rev-vdW-DF2 run on reaction Ni(iPr-dad)2* → Ni(iPr-dad)* + iPr-dad* on Ni/Si-terminated NiSi(111) precovered with 1.3 N(CH3)2 per nm², 1.54 nm² cell, iPr-dad: 1,4-diisopropyl-1,4-diazabutadiene (remark: this method missed its lab check on clean surfaces' barriers; the barrier may be too high, as the path starts above the reactants' lowest state; DFT didn't follow the whole path) finished: activation energy from the adsorbed reactant = 0.87 eV
RPBE//rev-vdW-DF2 run on cyclo[CCCH2CH2CHCHCH2CH2]* + * → cyclo[CCCH2CH2CCHCH2CH2]* + H* over Ir(100) finished: activation energy from the adsorbed reactant = 0.26 eV
rev-vdW-DF2 run on reaction Rh(MeCp)(chd)* → Rh(MeCp)* + chd* on Rh(211) precovered with 1.7 (MeCp) per nm², 1.78 nm² cell, chd: 1,3-cyclohexadiene (remark: this method missed its lab check on clean surfaces' barriers; an adsorbed state may be short-lived; the layer has a lower arrangement that the search missed; DFT didn't follow the whole path) finished: activation energy from the adsorbed reactant = 1.55 eV
rev-vdW-DF2 run on reaction CH3OH* → CH3* + OH* on Ru(10-15) precovered with 1.2 dmpd per nm², 1.69 nm² cell, dmpd: 2,4-dimethylpentadienyl (remark: this method missed its lab check on clean surfaces' barriers) finished: activation energy from the adsorbed reactant = 1.40 eV, ETS − E(separately adsorbed products) = 2.58 eV, Ea,app (from the gas-phase reactant) = 0.45 eV
RPBE//rev-vdW-DF2 run on surface reaction H2O_ads → OH_ads + H_ads on Mo(321) with 2.7 × 10¹⁴ cm⁻² of preadsorbed CH2CHCH2, slab cell with a surface area of 1.11 nm² (remark: the layer rearranges into a higher form than its reference, and a lower one may exist) finished: activation energy from the adsorbed reactant = 0.31 eV
optB88-vdW//rev-vdW-DF2 run on the reaction AlH(Cp)* → Al(Cp)* + H* on Al-terminated D023-ZrAl3(110) (remark: the same calculation in rev-vdW-DF2 missed its lab check) finished: activation energy from the adsorbed reactant = 0.19 eV
rev-vdW-DF2 run on the reaction Al(dmap)(CH3)* → Al(CH3)* + dmap* on Al/Cu-terminated θ-CuAl2(101), dmap: 1-dimethylamino-2-propoxide (remark: this method missed its lab check) finished: activation energy from the adsorbed reactant = 1.40 eV
optB88-vdW//rev-vdW-DF2 run on the reaction Si2Cl6* → 2 SiCl3* on Si-terminated CoSi2(111) precovered with 1.3 iPr-amd per nm², 1.49 nm² cell, iPr-amd: N,N'-diisopropylacetamidinate (remark: the same calculation in rev-vdW-DF2 missed its lab check on clean surfaces' barriers; only an estimate, as no saddle converged) finished: activation energy from the adsorbed reactant = 1.94 eV, Ea,app (from the gas-phase reactant) = 1.18 eV
r2SCAN+rVV10//rev-vdW-DF2 run on NiCl2(a) → NiCl(a) + Cl(a) on the Al-terminated (100) face of NiAl (remark: the same calculation in rev-vdW-DF2 missed its lab check; it probably has a faster way to split) finished: activation energy from the adsorbed reactant = 0.22 eV, Ea,app (from the gas-phase reactant) = -5.15 eV
optB88-vdW//rev-vdW-DF2 run on the reaction AlH(CH3)2* → AlH(CH3)* + CH3* on Al-terminated RuAl(100) precovered with 1.9 tmm per nm², 1.07 nm² cell, tmm: trimethylenemethane (remark: the same calculation in rev-vdW-DF2 missed its lab check on clean surfaces' barriers) finished: activation energy from the adsorbed reactant = 1.04 eV, ETS − E(separately adsorbed products) = 0.65 eV, Ea,app (from the gas-phase reactant) = -0.96 eV, coverage-induced shift of the transition-state energy from its clean-surface value, both relative to the gas phase = 0.36 eV
r2SCAN+rVV10//rev-vdW-DF2 run on step SiHCl3* → SiCl3* + H* on Cp-precovered CoSi(100) (Co/Si termination, 1.9 Cp nm⁻²), slab cell with a surface area of 1.56 nm² (remark: the same calculation in rev-vdW-DF2 missed its lab check on clean surfaces' barriers; the slab's lower magnetic state isn't used) finished: activation energy from the adsorbed reactant = 0.55 eV
optB88-vdW//rev-vdW-DF2 run on SiH2I2* scission to SiHI2* + H* on Si-terminated RhSi (011) (MnP structure type, axis convention b < a < c) precovered by 10.1 F nm⁻², slab cell with a surface area of 1.58 nm² (remark: the same calculation in rev-vdW-DF2 missed its lab check on clean surfaces' barriers; the surface itself rearranges; the layer rearranges into a lower form than its reference; the layer has a lower arrangement that the search missed; the barrier may be too high, as the path starts above the reactants' lowest state; counts from the reactant's rearranged layer; the top may be too high, as its layer is in a higher form than the reactant's; may include a further rebuilding of the surface) finished: activation energy from the adsorbed reactant = 2.09 eV
optB88-vdW//rev-vdW-DF2 run on reaction Si3H8* → SiH3SiH2SiH2* + H* on Ni-terminated δ-Ni2Si(100) (axes b < a < c) precovered with 2.9 PF3 per nm², slab cell with a surface area of 1.05 nm² (remark: the same calculation in rev-vdW-DF2 missed its lab check on clean surfaces' barriers; the layer rearranges into a higher form than its reference, and a lower one may exist; an adsorbate has partly split; it may split as it lands) finished: activation energy from the adsorbed reactant = 0.06 eV
r2SCAN+rVV10//rev-vdW-DF2 run on reaction Si2H6* → 2 SiH3* on Si-terminated tetragonal MoSi2(112) precovered with 4.0 N(CH3)2 per nm², slab cell with a surface area of 1.24 nm² (remark: the same calculation in rev-vdW-DF2 missed its lab check on clean surfaces' barriers; the barrier may be too high, as the path starts above the reactants' lowest state) finished: activation energy from the adsorbed reactant = 1.31 eV, Ea,app (from the gas-phase reactant) = 0.95 eV, coverage-induced shift of the transition-state energy from its clean-surface value, both relative to the gas phase = 0.81 eV
r2SCAN+rVV10//rev-vdW-DF2 run on fragmentation SiClCH3(a) → CH3(a) + SiCl(a) on (210)-oriented HfSi with silicon termination (axis convention b < c < a) (remark: the same calculation in rev-vdW-DF2 missed its lab check) finished: activation energy from the adsorbed reactant = 1.41 eV
optB88-vdW//rev-vdW-DF2 run on reaction Ti(CH3)2Cp2* → Ti(cyclo[CCHCHCHCH])(CH3)2(Cp)* + H* on Si-terminated C54-TiSi2(111) precovered with 8.8 Cl per nm², slab cell with a surface area of 1.82 nm² (remark: the same calculation in rev-vdW-DF2 missed its lab check on clean surfaces' barriers; the surface itself rearranges; the layer rearranges into a lower form than its reference; the barrier may be far too high, as the path may not begin at the reactant's lowest pose; counts from the reactant's rearranged layer; the top may be too high, as its layer is in a higher form than the reactant's; may include a further rebuilding of the surface) finished: activation energy from the adsorbed reactant = 2.88 eV